DFT results

When an O atom (bonded to 2 In and 1 Ga; 3.35 Å from the defect) at an O vacancy (charge 0; the missing O was bonded to 3 In and 1 Ga; nearest metals In at 1.9 Å, In at 2.0 Å, In at 2.5 Å, Ga at 2.5 Å and Ga at 2.9 Å) in amorphous InGaZnO4 is calculated with DFT (r2SCAN) (remark: such values missed their lab check; a learned potential made the glass), the ¹⁷O C_Q is 4.67 MHz and the asymmetry parameter η of the electric field gradient tensor is 0.26.